DFT results

## La2CoPdGe4Si2 [P4mm, no. 99], 1 + 1 superlattice
r2SCAN meta-GGA results
formation energy: -0.64 eV/atom

## cubic dititanium carbide
MS-PBEl results
remark: doubtful: it includes the strain energy of another functional's geometry
formation energy: -0.69 eV/atom

## ordered Ta0.5Nb0.5S2 [P-3m1, no. 164], 2 + 2 superlattice
rVV10 results
formation energy: -1.14 eV/atom

## Bi2VSbO8 [P2/c, no. 13], 2 + 2 superlattice
TM results
formation energy: -1.76 eV/atom

## lanthanum platinum gallium nitride LaPtGaN [P4/nmm, no. 129]
BEEF-vdW results
formation energy: -0.97 eV/atom

## intermetallic ZrTl3Cd3 [R-3m, no. 166], 1 + 1 superlattice
HSE06 hybrid DFT results
formation energy: -0.03 eV/atom

## intermetallic Ti2AgAu [Pmm2, no. 25], 1 + 1 superlattice
DFT (PBEsol) results
formation energy: -0.20 eV/atom

## FeB-type titanium monosilicide
r2SCAN meta-GGA results
formation energy: -0.80 eV/atom
observed: formation enthalpy -159 kJ/mol

## LaYAu2O4 [P-6m2], 2 + 2 superlattice
MACE-MPA-0 (machine-learned potential) results
formation energy: -2.33 eV/atom

## ordered CdSe0.25Te0.75 [P3m1, no. 156]
SevenNet-l3i5+D3(BJ) (machine-learned potential) results
formation energy: -0.40 eV/atom

## ordered TiFeNiGa0.5Al0.5 [P-4m2, no. 115]
DFT (PBEsol) results
formation energy: -0.52 eV/atom

## potassium copper carbide KCuC2 [P42/mmc, no. 131]
DFT (PBEsol) results
formation energy: 0.38 eV/atom

## intermetallic MgAu2Al [P63/mmc, no. 194]
DFT (PBEsol) results
formation energy: -0.54 eV/atom

## Sr2CaMgPb2 [Pmc21], 1 + 1 superlattice
DFT-LDA results
remark: doubtful: it includes the strain energy of another functional's geometry
formation energy: -0.65 eV/atom

## YSiGe [I-4m2, no. 119], 1 + 1 superlattice
DFT-LDA results
remark: doubtful: it includes the strain energy of another functional's geometry
formation energy: -0.60 eV/atom

## barium tin nitride BaSnN2 [I-42d, no. 122]
PET-OMat-S (machine-learned potential) results
formation energy: -0.31 eV/atom